First-principles data

DFT (PBEsol) gives trigonal NaAgCdSe₂(112̄0) in P3m1, no. 156 (thickness t = 4.3 Å) an electron affinity of 2.8 eV. MS-PBEl gives neutral Oᵢ in rhombohedral In₂Ga₅PAs₆ in R3m, no. 160 (42 atoms per supercell, pure elements as reference) (remark: doubtful: it includes the strain energy of another functional's geometry) a formation energy of -0.9 eV. HSE06 hybrid DFT predicts that the (10-10) surface of MnPdS2 in R-3m (3.6 Å film) has a net magnetic moment of 0.8 μB/atom. r2SCAN meta-GGA gives Ag substituting for Pt (site 3 of 5) in Mg3Pt12Bi in P4/mmm (1 in 24) a lattice constant a of 3.977 Å, a lattice constant c of 16.02 Å, a mean distance from the doped site to its 12 nearest neighbours of 2.804 Å and a change in volume per atom of 0.504 %. SCAN+rVV10 gives neutral V_{Br} (site 2 of 2) in orthorhombic Fr₄AuBr₃ in Cmmm, no. 65 (32 atoms per supercell) a net spin moment of the cell of 1 μB and a largest spin moment on one atom of 0.013 μB. PET-OMat-S (machine-learned potential) gives P_{Se} (site 2 of 2) in triclinic ZnIn₂S₂Se₂ in P1, no. 1 (sublattice concentration 1/10) a substitution energy of 1.8 eV. DFT (PBEsol) gives WC-type TaN a formation energy of -1.4 eV/atom. Experiment gives TaN (hexagonal) a formation enthalpy of -251 kJ/mol, or -1.3 eV/atom (298 K). PET-OMAD-S (machine-learned potential) predicts that neutral V_{Zn} in cubic Pd₂ZnIn in Fm3̄m, no. 225 (32 atoms per supercell, pure elements as reference) has a formation energy of 1.3 eV. DFT (PBEsol) gives a (101) surface slab of Au₂In (~9 Å thick) (remark: doubtful) a density of states within about 0.2 eV of the Fermi level of 0.372 states/eV per atom. DFT (PBEsol) predicts that the (101) surface of PdNiSn4 in P4/mmm (14.6 Å film) has a density of states within about 0.2 eV of the Fermi level of 0.453 states/eV per atom. MS0 gives pyrite-type RuO₂ a density of states within about 0.4 eV of the Fermi level of 0.461 states/eV per atom. DFT-LDA gives neutral V_{Ti} (next to 12 Ti) in cubic Ti₇Al in Fm3̄m, no. 225 (32-atom supercell, Al-rich conditions) a formation energy of 1.6 eV. HSEsol gives neutral V_{Ba} in tetragonal Ba₂Ag₃InAl₄ in P4̄m2, no. 115 (30 atoms per supercell) a density of states within about 0.4 eV of the Fermi level of 0.471 states/eV per atom. HSE06 hybrid DFT predicts that Y substituting for La (8-fold site) in SrMg4La5 in P4/mmm (1 in 20) has a density of states within about 0.4 eV of the Fermi level of 0.914 states/eV per atom. revTPSS gives a two-dimensional crystal of triclinic SiAsS in P1̄, no. 2 (2 monolayers) a hole mass (harmonic mean over directions) of 2.037 m_e. r2SCAN meta-GGA gives the (010) surface of Cd3ZnS2Se2 in Amm2 (10.5 Å film) an ionization energy of 5.3 eV. HSE06 hybrid DFT predicts that tetragonal Ag₄TeO₅ in I4/m, no. 87 has a computed band gap of 0.9 eV. HSE06 hybrid DFT gives Mg2Ge2PSb3 in C2 a volume of 29 Å³/atom. DFT (PBEsol) gives neutral V_{N} (next to 3 Y and 1 Zn) in tetragonal Y₆ZnGeN₈ in P4̄2m, no. 111 (32 atoms per supercell, pure elements as reference) a formation energy of 2.2 eV. HSE06 hybrid DFT gives trigonal MnFe in P3̄m1, no. 164 a density of states within about 0.2 eV of the Fermi level of 0.784 states/eV per atom and a mean Fermi velocity of 4.378 10⁵ m/s. DFT (PBEsol) predicts that orthorhombic ZrRh₈Sb₂(001) in Immm, no. 71 (thickness t = 18.2 Å) has a work function of 4.9 eV. BEEF-vdW gives orthorhombic Pd₆NiIn₅(001) in Immm, no. 71 (thickness t = 6.5 Å) a work function of 4.5 eV. r2SCAN+SOC gives neutral V_{Ta} in rhombohedral TaNb₅C₃ in R3, no. 146 (36 atoms per supercell, pure elements as reference) (remark: doubtful: it includes the strain energy of another functional's geometry) a formation energy of 5.3 eV. r2SCAN+rVV10 predicts that monoclinic WHfTe₂S₂ in Cm, no. 8 (remark: doubtful: the cell and its end members may not have kept one structure) has an energy of mixing from WHfTe4 and WHfS4 in the Cm structure of -8.299 meV/atom. r2SCAN meta-GGA gives the (100) surface of La4Sn2O in I4/mmm (9.6 Å film) a density of states within about 0.2 eV of the Fermi level of 1.125 states/eV per atom. r2SCAN meta-GGA predicts that rhombohedral Pd₅Sn in R32, no. 155 has an elastic constant C33 of 267.8 GPa, an elastic constant C44 of 35.23 GPa, a Poisson's ratio (Hill average) of 0.381, a longitudinal speed of sound in a polycrystal of 4.495 km/s, a transverse speed of sound in a polycrystal of 1.974 km/s and an elastic Debye temperature of 265.4 K. r2SCAN meta-GGA predicts that Se_{S} (site 3 of 3) in monoclinic CsAgTeS₃ in P2₁/c, no. 14 (sublattice concentration 1/12) has a lattice constant a of 7.991 Å, a lattice constant b of 10.96 Å, a lattice constant c of 8.764 Å, a mean distance from the doped site to its 3 nearest neighbours of 2.671 Å and a change in volume per atom of 1.187 %. DFT (PBEsol) gives tetragonal AgGa₂AsSe₂(100) in I4̄m2, no. 119 (thickness t = 4.0 Å) an ionization energy of 4.4 eV. G0W0+BSE gives tetragonal CaAl₂Se₄(100) in I422, no. 97 (thickness t = 3.7 Å) a binding energy of the lowest direct exciton of 1.559 eV and an energy of the lowest bright exciton of 4.591 eV. DFT (PBEsol) gives monoclinic IrCo₂(001) in C2/m, no. 12 (thickness t = 11.6 Å) a net magnetic moment of 1.2 μB/atom. HISS predicts that neutral V_{Mo} in trigonal TiMoAlN in P3̄m1, no. 164 (32 atoms per supercell) has a density of states within about 0.4 eV of the Fermi level of 0.263 states/eV per atom. HSEsol+SOC predicts that orthorhombic Ir₃RhSn₂ in Pmn2₁, no. 31 (remark: doubtful: it includes the strain energy of another functional's geometry) has an energy of mixing from Rh2Sn and Ir2Sn in the Pnma structure of 0.975 meV/atom.